DFT results

Crystal	Space group	Functional	Remark	Energy of formation [eV per atom]
Pd₆MnTa	P6̄m2	DFT (r2SCAN)	-	-0.45
Ir₄VSc₃	R3̄m	DFT-PBEsol	-	-0.74
YLuIn2Al4	P4/mmm	hybrid DFT (HSE06)	-	-0.42
Ti6PdSn	P3	DFT (r2SCAN)	-	-0.36
Zn₂Ca₂Sr₃Ba₅	Imm2	DFT-PBEsol	-	-0.04
PbCaTe₂	P4/mmm	hybrid DFT (HSE06)	doubtful: it includes the strain energy of another functional's geometry	-1.15
Ga₂F₃	C2/m	AM05	-	-1.92
RhMn₃Nb₂	P6₃/mmc	r2SCAN-L	doubtful: it includes the strain energy of another functional's geometry	-0.18
Y2InGa2N5	I4mm	MACE-MPA-0 (machine-learned potential)	-	-0.57
Mo3S4Te2	P3m1	r2SCAN+D3(BJ)	-	-0.72
AlAgZr	P6̄2m	WC	doubtful: it includes the strain energy of another functional's geometry	-0.29
VTaS₅	P1̄	DFT (r2SCAN)	doubtful: it includes the strain energy of another functional's geometry	-0.79
PdFeN₂	I4̄2d	RPA@r2SCAN	-	0.54
CuPt₅	Cmmm	WC	-	-0.07
Na₂BeSiTeSe₃	P1	PET-MAD-S 1.6 (machine-learned potential)	-	-0.89
Nb₃TiS₈	P3̄m1	r2SCAN+rVV10	-	-1.30